DFT results

r²SCAN+rVV10 run on LuRh3C (Pm-3m) finished: magnetic moment per atom = 0.00 Bohr magnetons per atom
an optimally tuned hybrid (PBE-based, with a spin-orbit correction) run on ZnInAsTe (Pmm2) finished: offset of the lowest direct gap above the band gap, calculated with the optimally tuned hybrid = 0.00 eV
DFT-r2SCAN run on SmPt2Zn3 (P6/mmm) (remark: 4f moments left out) finished: magnetic moment per atom = 0.00 Bohr magnetons per atom
r²SCAN+rVV10 run on SrAl4O7 (strontium dialuminate) (C2/c) (remark: or more) finished: effective hole mass mh* along the direction of largest mass = 50 m_0